{"formula": "rhombohedral AlLaO₃", "case": "Si_O center", "xc": "r2SCAN", "number of unpaired spins in charge state -2": 0.0, "Si site-projected magnetic moment inside the PAW augmentation sphere, defect charge +3 [Bohr magnetons]": 0.24, "Si site-projected magnetic moment inside the PAW augmentation sphere, defect charge -1 [Bohr magnetons]": 0.23}
{"formula": "ferroelectric orthorhombic HfO₂", "case": "Co_Hf center", "xc": "r2SCAN", "number of unpaired spins in charge state +2": 1, "number of unpaired spins in charge state +1": 2, "number of unpaired spins in charge state -1": 4, "number of unpaired spins in charge state -2": 3, "number of unpaired spins in charge state -3": 2, "number of unpaired spins in charge state -5": 0.0}
{"formula": "rhombohedral YOF", "sg": "R-3m", "case": "Re on Y's site", "xc": "r2SCAN", "remark": "the spin is unsure", "number of unpaired spins in charge state -4": 0.0, "Re site-projected magnetic moment inside the PAW augmentation sphere, defect charge +3 [Bohr magnetons]": 0.78, "Re site-projected magnetic moment inside the PAW augmentation sphere, defect charge +2 [Bohr magnetons]": 1.62, "Re site-projected magnetic moment inside the PAW augmentation sphere, defect charge -1 [Bohr magnetons]": 2.51, "Re site-projected magnetic moment inside the PAW augmentation sphere, defect charge -2 [Bohr magnetons]": 1.66, "Re site-projected magnetic moment inside the PAW augmentation sphere, defect charge -3 [Bohr magnetons]": 0.86}
{"formula": "ordered Mg₀.₅Zn₀.₅Se", "sg": "P4̄m2", "case": "Moᵢ center, ordered alloy", "xc": "r²SCAN+rVV10", "remark": "the spin is unsure; a lower state may be missing", "number of unpaired spins in charge state +3": 3, "number of unpaired spins in charge state +2": 2, "number of unpaired spins in charge state +1": 1, "number of unpaired spins in charge state 0": 0.0, "number of unpaired spins in charge state -1": 3, "Mo site-projected magnetic moment inside the PAW augmentation sphere, defect charge +3 [Bohr magnetons]": 2.48}
{"formula": "cristobalite-like GeSe₂", "sg": "I4̄2d", "case": "C_Se center", "xc": "r²SCAN+rVV10", "number of unpaired spins in charge state +2": 0.0, "number of unpaired spins in charge state +1": 1, "C site-projected magnetic moment inside the PAW augmentation sphere, defect charge +1 [Bohr magnetons]": 0.33}
{"formula": "SnZn₂O₄", "sg": "P4₁22", "case": "Li_Zn center, Wyckoff 4a site, 6-fold coordinated by O, mean neighbour distance 2.12 Å", "xc": "r2SCAN", "number of unpaired spins in charge state +1": 0.0, "number of unpaired spins in charge state 0": 1, "number of unpaired spins in charge state -1": 0.0}
{"formula": "2H-MoSe₂", "sg": "P6₃/mmc", "case": "Ba_Mo center", "xc": "r²SCAN+rVV10", "remark": "the spin is unsure", "number of unpaired spins in charge state +1": 1, "Ba site-projected magnetic moment inside the PAW augmentation sphere, defect charge +1 [Bohr magnetons]": 0.02}
{"formula": "ordered In₀.₅Al₀.₅P", "sg": "P4̄m2", "case": "C_In center", "xc": "r2SCAN", "number of unpaired spins in charge state +1": 0.0, "number of unpaired spins in charge state 0": 1, "number of unpaired spins in charge state -1": 0.0, "C site-projected magnetic moment inside the PAW augmentation sphere, defect charge 0 [Bohr magnetons]": 0.34}
{"formula": "Al₂MgO₄ spinel", "sg": "Fd3̄m", "case": "Pb_Al center", "xc": "r2SCAN", "number of unpaired spins in charge state +1": 0.0, "number of unpaired spins in charge state 0": 1, "number of unpaired spins in charge state -1": 0.0, "Pb site-projected magnetic moment inside the PAW augmentation sphere, defect charge 0 [Bohr magnetons]": 0.28}
{"formula": "rhombohedral Bi₂Te₃", "sg": "R3̄m", "case": "Sn_Te center, at the 6c lattice site, which has 3 bismuth and 2 tellurium atoms as neighbours (mean distance 3.36 Å)", "xc": "r²SCAN+rVV10", "number of unpaired spins in charge state 0": 0.0, "number of unpaired spins in charge state -1": 1, "Sn site-projected magnetic moment inside the PAW augmentation sphere, defect charge -1 [Bohr magnetons]": 0.12}
{"formula": "α-GeSe", "sg": "Pnma", "case": "Ce on Ge's site", "xc": "r²SCAN+rVV10", "number of unpaired spins in charge state +1": 1, "Ce site-projected magnetic moment inside the PAW augmentation sphere, defect charge +1 [Bohr magnetons]": 0.97}
{"formula": "alpha-Bi₂Se₃", "case": "vanadium substituting for Bi", "xc": "r²SCAN+rVV10", "number of unpaired spins in charge state +1": 1, "number of unpaired spins in charge state 0": 2, "number of unpaired spins in charge state -1": 3, "V site-projected magnetic moment inside the PAW augmentation sphere, defect charge +1 [Bohr magnetons]": 1.51, "V site-projected magnetic moment inside the PAW augmentation sphere, defect charge 0 [Bohr magnetons]": 1.96, "V site-projected magnetic moment inside the PAW augmentation sphere, defect charge -1 [Bohr magnetons]": 2.56}
{"formula": "ordered Mg₀.₇₅Cd₀.₂₅Te", "sg": "P4̄3m", "case": "Ni_Mg center, ordered alloy", "xc": "r²SCAN+rVV10", "number of unpaired spins in charge state +1": 3, "number of unpaired spins in charge state 0": 2, "number of unpaired spins in charge state -1": 1, "Ni site-projected magnetic moment inside the PAW augmentation sphere, defect charge +1 [Bohr magnetons]": 1.38, "Ni site-projected magnetic moment inside the PAW augmentation sphere, defect charge 0 [Bohr magnetons]": 1.37, "Ni site-projected magnetic moment inside the PAW augmentation sphere, defect charge -1 [Bohr magnetons]": 0.88}
{"formula": "ordered GeSe₀.₇₅S₀.₂₅", "sg": "P1̄", "case": "Bi_Se center, ordered-alloy cell, site 2i, Ge coordination number 3, mean interatomic distance to these Ge atoms 2.57 Å", "xc": "r²SCAN+rVV10", "number of unpaired spins in charge state 0": 1, "number of unpaired spins in charge state -1": 0.0, "Bi site-projected magnetic moment inside the PAW augmentation sphere, defect charge 0 [Bohr magnetons]": 0.27}
{"formula": "As₂Se₃", "sg": "C2/m", "case": "Nb_As center, 4i site, CN = 6 (Se), mean d = 2.68 Å", "xc": "r²SCAN+rVV10", "remark": "the spin is unsure", "number of unpaired spins in charge state +2": 0.0, "number of unpaired spins in charge state +1": 1, "number of unpaired spins in charge state -1": 1, "number of unpaired spins in charge state -2": 0.0, "Nb site-projected magnetic moment inside the PAW augmentation sphere, defect charge +1 [Bohr magnetons]": 0.70, "Nb site-projected magnetic moment inside the PAW augmentation sphere, defect charge -1 [Bohr magnetons]": 0.73}
{"formula": "CuAu-ordered Ga₀.₅Al₀.₅As", "case": "Siᵢ center, ordered alloy", "xc": "r2SCAN", "remark": "the spin is unsure; a lower state may be missing", "number of unpaired spins in charge state +2": 0.0, "number of unpaired spins in charge state 0": 0.0, "number of unpaired spins in charge state -1": 1, "number of unpaired spins in charge state -2": 0.0, "Si site-projected magnetic moment inside the PAW augmentation sphere, defect charge -1 [Bohr magnetons]": 0.14}
{"formula": "corundum-type Ga₂O₃", "case": "C_O center", "xc": "r2SCAN", "remark": "the spin is unsure", "number of unpaired spins in charge state +6": 0.0}
{"formula": "luzonite Ga₀.₇₅Al₀.₂₅As", "sg": "P4̄3m", "case": "Niᵢ center, ordered alloy", "xc": "r2SCAN", "remark": "a lower state may be missing", "number of unpaired spins in charge state +1": 1, "number of unpaired spins in charge state 0": 0.0, "Ni site-projected magnetic moment inside the PAW augmentation sphere, defect charge +1 [Bohr magnetons]": 0.59}
{"formula": "ordered Mg₀.₂₅Zn₀.₇₅Se", "sg": "P4̄3m", "case": "K_Mg center, ordered alloy", "xc": "r2SCAN", "number of unpaired spins in charge state +1": 0.0, "number of unpaired spins in charge state 0": 1, "number of unpaired spins in charge state -1": 0.0}
{"formula": "1T-HfS₂", "sg": "P3̄m1", "case": "Ni_Hf center", "xc": "r²SCAN+rVV10", "number of unpaired spins in charge state 0": 0.0, "number of unpaired spins in charge state -1": 1, "number of unpaired spins in charge state -2": 2, "Ni site-projected magnetic moment inside the PAW augmentation sphere, defect charge -1 [Bohr magnetons]": 0.79, "Ni site-projected magnetic moment inside the PAW augmentation sphere, defect charge -2 [Bohr magnetons]": 1.39}
{"formula": "stibnite Sb2S3", "sg": "Pnma", "case": "interstitial N", "xc": "r²SCAN+rVV10", "remark": "the spin is unsure; a lower state may be missing", "number of unpaired spins in charge state +5": 0.0, "number of unpaired spins in charge state +4": 1, "number of unpaired spins in charge state +3": 0.0, "number of unpaired spins in charge state 0": 1, "number of unpaired spins in charge state -1": 0.0, "number of unpaired spins in charge state -3": 0.0}
{"formula": "InSb", "case": "Ag_In center", "xc": "r²SCAN+rVV10", "remark": "the spin is unsure", "number of unpaired spins in charge state 0": 0.0, "number of unpaired spins in charge state -1": 1, "number of unpaired spins in charge state -2": 0.0, "Ag site-projected magnetic moment inside the PAW augmentation sphere, defect charge -1 [Bohr magnetons]": 0.05}
{"formula": "anosovite-type Ta₃N₅", "case": "B_N center, Wyckoff 4c, CN = 4 (Ta), d_avg = 2.14 Å", "xc": "r2SCAN", "remark": "a lower state may be missing", "number of unpaired spins in charge state +4": 0.0}
{"formula": "cubic Sc2O3", "sg": "Ia-3", "case": "Pt on Sc's site, on the 24d site with 6 O neighbours at a mean 2.12 Å", "xc": "r2SCAN", "remark": "the spin is unsure", "number of unpaired spins in charge state +2": 1, "number of unpaired spins in charge state +1": 0.0, "number of unpaired spins in charge state 0": 1, "number of unpaired spins in charge state -1": 0.0, "number of unpaired spins in charge state -3": 0.0, "Pt site-projected magnetic moment inside the PAW augmentation sphere, defect charge +2 [Bohr magnetons]": 0.42}